Simulation summary

| formula | symmetry | system | functional | remark | result |
|---|---|---|---|---|---|
| MgLa2Y | C2/m | (100) surface, 10.5 Å film | DFT-r2SCAN | - | average nearest-neighbour interatomic distance 3.354 Å; z_max − z_min of the slab's atomic positions 8.096 Å; minimum distance between any two atoms 3.237 Å |
| Ba2CuGe3 | Fmmm | neutral V_{Ge} (site 1 of 2), 24-atom supercell | HSE12 | - | N(E) within ~0.4 eV of EF 0.258 states/eV per atom |
| BaO6PbSnTi | Pmmm | - | DFT-PBEsol | - | average ε∞ 6.201; isotropically averaged refractive index n(λ → ∞) 2.490 |
| Au2MgScSi2 | P-6m2 | - | DFT-PBEsol | without LO-TO splitting | top zone-centre optical mode 341 cm-1 |